O interstitial in low-density amorphous InGaZnO₄ (5.24 g/cm³), site with a peroxide configuration at q = 0, one O bonded to two In (2.14, 2.15 Å), the other to Zn (2.04 Å) and In (2.28 Å)
functional: HSE06 (relaxed in HSE06)
remark: a learned potential made the glass; not checked against measurements, and a related check on crystals missed; the RPA puts such levels lower in energy; one site in one model; includes a lasting rearrangement of the glass
transition level ε(0/2-) measured down from the CBM: 1.24 eV